GGA-PBEsol gives YBO2Se (Cmc21) (+2.4% uniaxial strain along [010]) an E_strained − E_unstrained of 1.896 meV/atom and a uniaxial stress (+ tensile, − compressive) of 1.450 GPa.
GGA-PBEsol predicts that tetragonal ordered Hf₀.₇₅Zr₀.₂₅O₂ (I4̄2m, tetragonal) (-1% isotropic strain within the (001) plane) has a V/N of 10.8 Å^3/atom.
HSE predicts that tetragonal Ba₂Sc₂O₅ (P4/mmm, tetragonal) (at 6 GPa) has a V/N of 14.9 Å^3/atom.
SCC-DFTB+LJ (tight binding) gives monoclinic C₁₄H₈O₂ (P2₁/c, monoclinic) a computed band gap Eg of 2.23 eV.